Computed values

formula	system	theory	Pt···Cl separation in the bond undergoing cleavage [Å]	Mayer bond order (MBO) of the Pt–Cl bond being broken	H···O separation in the bond undergoing cleavage [Å]	Mayer bond order (MBO) of the H–O bond being broken	length of the forming Pt–O bond [Å]	Mayer's bond order for the nascent platinum-oxygen bond
transition state for the gas-phase protolysis reaction PtCl2(CO)2 + CH3CH2OH → Pt(CH3CH2O)Cl(CO)2 + HCl	singlet path	ωB97X-D3(BJ)	2.71	0.41	0.99	0.84	2.29	0.28